First-principles data

PBEsol run on Ni3Ba2O8 [No. 12] finished: V/N = 12.9 Å³/atom
PET-OMat-S (machine-learned potential) run on V2W2CN3 [No. 65] finished: lowest zone-centre optic mode frequency (negative when imaginary) = -56.18 cm^-1
PBEsol run on MnMg2Se3 [No. 44] finished: first-shell Mn bond distance (max.) = 2.518 Å
PBEsol run on PbFe2Ba3O9 [No. 164] finished: magnetic moment = 0.51 Bohr magnetons per atom
HSE06 run on AlY2La3O9 [No. 156] finished: calculated band gap = 3.99 eV
OFR2 run on Ni2Ca2O5 [No. 123] finished: density of states within about 0.2 eV of the Fermi energy = 0.728 states/eV per atom
r2SCAN run on InCa2 [No. 189] finished: E_f = -0.45 eV atom⁻¹
HISS run on YSO [No. 12], 54% unlike-species pairs, Cm ordering finished: calculated band gap = 4.23 eV